Ga8P3As3Sb2 (space group Pm), neutral As-on-Ga antisite (site 2 of 8), 32-atom cell, from the pure elements by DFT (PBEsol) (remark: doubtful) -> formation energy 1.8 eV